Calculated properties

TiVSi4 [C2/m], neutral Si vacancy (next to 4 Si, 1 Ti and 3 V), 36-atom cell by LDA -> N(E) within ~0.4 eV of EF 0.404 states/eV per atom
CoNi3Si4 [R3] by r2SCAN -> N(E) within ~0.4 eV of EF 0.278 states/eV per atom
WPt6Au [P4/mmm], neutral vacant platinum site (next to 4 Au and 8 Pt), supercell size: 32 atoms by PBEsol -> N(E) within ~0.4 eV of EF 0.735 states/eV per atom
AuCu7Sn8 [P2/m], As substituting for Sn (site 3 of 3), 1 in 16 by PBEsol+D3(BJ) -> N(E) within ~0.4 eV of EF 0.340 states/eV per atom
AuSn3Te4 [R3m], neutral carbon at an interstitial site, supercell size: 32 atoms by r²SCAN+SOC -> N(E) within ~0.4 eV of EF 0.379 states/eV per atom
MgRh4In3 [I4/mmm], Tl substituting for In (site 1 of 2), 8.33% Tl by r²SCAN+SOC -> N(E) within ~0.4 eV of EF 0.248 states/eV per atom
AgCu7 [Cmmm] by r2SCAN -> N(E) within ~0.4 eV of EF 0.280 states/eV per atom
ScPtPdZn [I-4m2], neutral vacant platinum site, supercell size: 32 atoms by PBEsol -> N(E) within ~0.4 eV of EF 0.409 states/eV per atom
ordered In3Se1.5S2.5 [R3m] by HISS -> N(E) within ~0.4 eV of EF 0.280 states/eV per atom
NiCu6Zn [P4/mmm], lithium replacing copper (site 1 of 2), 1/24 substitution by HSE06 -> N(E) within ~0.4 eV of EF 0.258 states/eV per atom
Ba7Al4Ge9 [Fmm2], tin replacing aluminum (4-fold site), 1/8 substitution by HSE06 -> N(E) within ~0.4 eV of EF 0.244 states/eV per atom
Ca3Cu7Zn2 [R-3m] by N12 -> N(E) within ~0.4 eV of EF 0.470 states/eV per atom
Sr2Au7Zn [P-4m2], neutral vacant gold site (site 2 of 5), supercell size: 30 atoms by PBEsol -> N(E) within ~0.4 eV of EF 0.371 states/eV per atom
HfNbV2C4 [R3m] by PBEsol -> N(E) within ~0.4 eV of EF 0.407 states/eV per atom
Ag5Al3 [Cm], neutral vacant silver site (site 1 of 4), supercell size: 32 atoms by r2SCAN -> N(E) within ~0.4 eV of EF 0.247 states/eV per atom
MoPt2Si3 [Pmc21], neutral vacant platinum site (10-fold site), supercell size: 24 atoms by LDA -> N(E) within ~0.4 eV of EF 0.274 states/eV per atom
A15 Mo3Sn, silicon replacing tin, 1/8 substitution by PBEsol -> N(E) within ~0.4 eV of EF 0.565 states/eV per atom
LaAu10Ag2 [P-1], magnesium replacing silver, 1/4 substitution by SOGGA -> N(E) within ~0.4 eV of EF 0.317 states/eV per atom
D019 MoIr3, chromium replacing iridium, 1/18 substitution by r2SCAN -> N(E) within ~0.4 eV of EF 0.548 states/eV per atom
Co3Si [P63/mmc], Pb substituting for Co, 1 in 18 by vdW-DF3-opt2 -> N(E) within ~0.4 eV of EF 1.258 states/eV per atom
ordered W0.125Mo0.875 [R-3m], neutral vacant molybdenum site (site 2 of 3), supercell size: 32 atoms by HSE06 (remark: doubtful) -> N(E) within ~0.4 eV of EF 0.449 states/eV per atom
SrAgIn2 [Cmcm], neutral vacant strontium site, supercell size: 32 atoms by optPBE-vdW -> N(E) within ~0.4 eV of EF 0.436 states/eV per atom
SrAg5 [F-43m], yttrium replacing strontium, 1/4 substitution by r²SCAN-L -> N(E) within ~0.4 eV of EF 0.439 states/eV per atom
TaV2N3 [R32] by r2SCAN -> N(E) within ~0.4 eV of EF 0.137 states/eV per atom, isotropic shear modulus μ (Hill approximation) 254.0 GPa, Young's modulus (Voigt–Reuss–Hill average) 613.8 GPa, mixing energy relative to TaN and VN in the P-6m2 structure 19.53 meV per atom, isotropic Poisson ratio (VRH) 0.208, polycrystalline longitudinal sound velocity 8.459 km/s
Ca5Mg [P-62m], neutral vacant calcium site (next to 9 Ca and 3 Mg), supercell size: 36 atoms by PBEsol -> N(E) within ~0.4 eV of EF 1.118 states/eV per atom
V3Co [Pm-3n], tungsten replacing cobalt, 1/8 substitution by r2SCAN -> N(E) within ~0.4 eV of EF 0.875 states/eV per atom
TaNbCN [P3m1], F substituting for N, 25% F by WC -> N(E) within ~0.4 eV of EF 0.397 states/eV per atom
YRhPdIn [F-43m] by HISS -> N(E) within ~0.4 eV of EF 0.512 states/eV per atom
NaLiFe2P2 [P4mm], antimony replacing phosphorus (site 2 of 2), 1/8 substitution by HSE06 (remark: doubtful: the cells may be in different spin or electronic states, so their differences needn't come from the stated change) -> N(E) within ~0.4 eV of EF 0.212 states/eV per atom
Sc4Zn3Si [R-3m], neutral vacant zinc site (next to 8 Sc and 6 Zn), supercell size: 32 atoms by PBEsol -> N(E) within ~0.4 eV of EF 0.781 states/eV per atom
InSnSb [R3m] by PBEsol -> N(E) within ~0.4 eV of EF 0.422 states/eV per atom
Ti2RhPtCu2Al2 [P-4m2], neutral rhodium-on-aluminum antisite defect, supercell size: 32 atoms by r²SCAN+SOC -> N(E) within ~0.4 eV of EF 0.589 states/eV per atom